Simulation summary

reaction SiFClBr2(g) → SiClBr2(g) + F(g) / CCSD(T)//ωB97X-D3(BJ) (remark: not checked against measurements) / BDE at 0 K: 6.52 eV
reaction CF3CF2CH3(g) → CF3CF2CH2(g) + H(g), parent molecule: 1,1,1,2,2-pentafluoropropane / ωB97M-V//ωB97X-D3(BJ) (remark: not checked against measurements) / BDE at 0 K: 4.47 eV
gas-phase dissociation AlMe2(PH3) → AlMe(PH3) + CH3 / CCSD(T)//ωB97X-D3(BJ) (remark: not checked against measurements) / BDE at 0 K: 2.12 eV
reaction ZnBrI(g) → ZnI(g) + Br(g) / r²SCAN-D4//ωB97X-D3(BJ) (remark: not checked against measurements) / BDE at 0 K: 3.79 eV
the gas-phase dissociation CH2FBr → CHFBr + H / CCSD(T)//ωB97X-D3(BJ) (remark: not checked against measurements) / BDE at 0 K: 4.23 eV
reaction WFCl(g) → WF(g) + Cl(g) / ωB97M-V//ωB97X-D3(BJ) (remark: not checked against measurements; includes a large, rough spin-orbit shift; a ground state's spin is unsure) / BDE at 0 K: 5.07 eV
the gas-phase dissociation AlMe2(NEt2) → AlMe(NEt2) + CH3 / B2GP-PLYP-D3(BJ)//ωB97X-D3(BJ) (remark: not checked against measurements) / BDE at 0 K: 3.50 eV
gas-phase dissociation In(MeCp)Me → In(MeCp) + CH3 / B2GP-PLYP-D3(BJ)//ωB97X-D3(BJ) (remark: not checked against measurements) / BDE at 0 K: 0.13 eV